First-principles data

[DFT (r2SCAN)] TaWCN [P3m1]: density = 14.97 g/cm³, mean distance to the nearest neighbour = 2.160 Å, lattice constant a = 3.056 Å, lattice constant c = 10.72 Å, mean distance from the Ta site to its 6 nearest neighbours = 2.206 Å
[DFT (r2SCAN)] PtNi2Cd4 [R-3m]: density = 9.538 g/cm³, mean distance to the nearest neighbour = 2.572 Å, lattice constant a = 4.262 Å, lattice constant c = 25.30 Å, mean distance from the Cd site to its first shell of neighbours = 2.855 Å
[DFT (r2SCAN)] CdSnBi2 [Pmmn]: density = 9.159 g/cm³, mean distance to the nearest neighbour = 3.111 Å, lattice constant a = 3.334 Å, lattice constant b = 6.220 Å, lattice constant c = 11.35 Å, mean distance from the Cd site to its 8 nearest neighbours = 3.235 Å
[DFT (PBEsol)] ordered Cd0.25Zn0.75O [P-4m2]: density = 6.072 g/cm³, mean distance to the nearest neighbour = 2.000 Å, lattice constant a = 3.284 Å, lattice constant c = 9.447 Å, mean distance from the O site to its 4 nearest neighbours = 2.026 Å
[DFT (r2SCAN)] CuNbO3 [R-3]: density = 5.973 g/cm³, mean distance to the nearest neighbour = 1.949 Å, lattice constant a = 5.259 Å, lattice constant c = 14.24 Å, mean distance from the Cu site to its 6 nearest neighbours = 2.242 Å
[DFT (r2SCAN)] zinc-blende AlSb: density = 4.191 g/cm³, mean distance to the nearest neighbour = 2.675 Å, lattice constant a = 6.177 Å, mean distance from the Sb site to its 4 nearest neighbours = 2.675 Å; vs measured: density 4.2176 g/cm³ (289 K, specific gravity 16/4 C), a = 6.136 Å (sphalerite, 298 K)
[DFT (r2SCAN)] HfSb2 [Pnma]: density = 9.805 g/cm³, mean distance to the nearest neighbour = 2.957 Å, lattice constant a = 7.453 Å, lattice constant b = 4.015 Å, lattice constant c = 9.554 Å, mean distance from the Sb site to its first shell of neighbours = 3.066 Å
[DFT (r2SCAN)] Pt2Pb3Se3Te2 [R-3m]: density = 9.726 g/cm³, mean distance to the nearest neighbour = 2.899 Å, lattice constant a = 4.189 Å, lattice constant c = 50.70 Å, mean distance from the Pt site to its 6 nearest neighbours = 2.699 Å